Calculated properties

Task: estimate the r2SCAN+U result for a (10-1) slab of Y3VO5(OH)3 in P2_1/m (terminated by Y over O3H2).
Answer: outward relaxation of surface Y atoms relative to the slab center -0.33 Å